1. Y3NpS4 in R-3m: r²SCAN magnetic moment 0.54 μB/atom
2. U2NiSb4 in P-4m2: r2SCAN+rVV10 magnetic moment 0.00 μB/atom
3. FeNiSi$_2$O$_6$ in C2/c, monoclinic: r2SCAN+U magnetic moment 0.00 μB/atom
4. Y2As in Cmcm: r2SCAN+rVV10 magnetic moment 0.22 μB/atom
5. RhCoLaAs$_2$ in P4/nmm, tetragonal: r²SCAN magnetic moment 0.22 μB/atom
6. K3(O2)2Cl in Immm: r²SCAN magnetic moment 0.25 μB/atom
7. AmMnSe$_3$ in Cmcm, orthorhombic: r²SCAN magnetic moment 2.00 μB/atom
8. Pd$_{12}$Fe$_3$W in P4/mmm, tetragonal: r²SCAN magnetic moment 0.00 μB/atom